formula, space group, method, remark, "energy of mixing ΔE_mix (reference states: GeTe₂ and TiTe₂, both in space group Pbcn) [meV per atom]"
GeTe₄Ti, No. 18, DFT (LDA), doubtful: the cell and its end members may not have kept one structure, 1.096
TiGe3Te8, P2, r2SCAN+SOC, doubtful: it includes the strain energy of another functional's geometry, 29.69
Ti3GeTe8, P2, DFT-HSE06, doubtful: the cell and its end members may not have kept one structure, 43.73